DFT (PBEsol) predicts that a neutral H interstitial in Ge3SiO8 (C2/m) (36-atom cell, from the pure elements) (remark: doubtful: the cell isn't fully relaxed) has a ΔEf of 2.12 eV. DFT (PBEsol) gives a neutral Ru-on-Al antisite defect in AlRu3YSi (P-6m2) (pure-element reservoirs, 36-atom supercell) a ΔEf of 1.99 eV. DFT (PBE) gives a neutral Li vacancy (site 1 of 2) in NbTaLi2O6 (R3) (pure-element reservoirs, 40-atom supercell) a ΔEf of 5.40 eV. DFT (PBEsol) gives a neutral interstitial Cu atom in InY3N4 (Pmmm) (pure-element reservoirs, 32-atom supercell) a ΔEf of 3.82 eV. SevenNet-0 (machine-learned potential) gives a neutral Nb vacancy in NbKO3 (Pm) (pure-element reservoirs, 30-atom supercell) a ΔEf of 12.32 eV. SCAN predicts that neutral interstitial Ba in Al9Fe2Ba (P6/mmm) (pure-element reservoirs, 24-atom supercell) (remark: doubtful: it includes the strain energy of another functional's geometry) has a ΔEf of 5.36 eV. DFT (PBEsol) gives a neutral Se vacancy in PdSbSe (P213) (24-atom cell, from the pure elements) a ΔEf of 1.92 eV. r2SCAN meta-GGA gives a neutral Cu vacancy (site 2 of 2) in GaAlCu2S4 (I-4) (pure-element reservoirs, 32-atom supercell) a ΔEf of 0.92 eV. PET-OMat-S (machine-learned potential) gives a neutral Ta vacancy in NbTa2Si6 (C222) (pure-element reservoirs, 36-atom supercell) a ΔEf of 3.82 eV. DFT-LDA predicts that a neutral Hf vacancy in TiHfN2 (P-6m2) (pure-element reservoirs, 36-atom supercell) (remark: doubtful: it includes the strain energy of another functional's geometry) has a ΔEf of 4.65 eV. DFT-LDA gives a neutral O vacancy (5-fold site) in TiMgO3 (C2/m) (pure-element reservoirs, 30-atom supercell) (remark: doubtful: it includes the strain energy of another functional's geometry) a ΔEf of 6.49 eV. DFT-LDA predicts that a neutral Zn vacancy in Cu2ZnSnS4 (I-4) (32-atom cell, from the pure elements) has a ΔEf of 2.26 eV.